According to DFT-PBEsol, Fe$_{3}$Cu (Fm-3m) has a cell volume per atom of 11.3 Å³/atom.

According to PET-OMat-S (machine-learned potential), MgScSi$_{6}$ (P4/mmm) (on the lattice of MgScGa6) has a C$_{44}$ of 5.78 GPa, a polycrystalline Poisson's ratio ν (Hill average) of 0.430, a v$_{L}$ (polycrystal) of 4.427 km s⁻¹, a polycrystalline shear wave velocity of 1.550 km s⁻¹ and an elastic Debye temperature θ$_{D}$ of 199.4 K.